Calculated properties

[PBEsol] GaNi2HfAs (I4mm, No. 107) (remark: doubtful: it includes the strain energy of another functional's geometry): formation enthalpy = -0.52 eV atom⁻¹
[LDA] Al3GaAs4 (P-3m1, No. 164), substitutional Si impurity at the Al site (SiAl) (site 2 of 2), 1/12 substitution (remark: doubtful: it includes the strain energy of another functional's geometry): ΔE_sub = 0.94 eV
[AM05] WMoS4 (C2/m, No. 12), two-dimensional structure, 2 layers thick: electron affinity = 4.13 eV
[r²SCAN] CdMgTe2 (R3m, No. 160), (11-20) slab, t_film = 9.2 Å: ionization potential (IP) = 5.85 eV
[PBEsol] GaAlN2 (Pmn21), (100) surface, 9.4 Å film: average nearest-neighbor distance ⟨d_NN⟩ = 1.861 Å, extent of the slab's atomic coordinates along the surface normal = 7.962 Å, shortest interatomic contact = 1.790 Å
[PBE] Cu4ZnHgSi2Se8 (C2): average volume per atom = 22.7 Å³/atom
[HSE06@PBE] tetragonal stannous fluoride: calculated direct gap E_g,dir = 4.834 eV
[PET-OMat-S (machine-learned potential)] PtCoGeSi (Pm, No. 6): bulk modulus B = 163 GPa